Calculated properties

CuIr₂Nb, (100) film, thickness ≈ 8 Å, indexed as {110} in the underlying tetragonal cell, Zn substituted for the outermost Cu | TM | DOS within ~0.2 eV of EF: 0.918 states/eV per atom
InPdCa (P31m, no. 157), Au_Pd (next to 3 Ca and 6 In), 1 in every 9 substituted | PET-MAD-S 1.6 (machine-learned potential) | ΔE_sub: 0.20 eV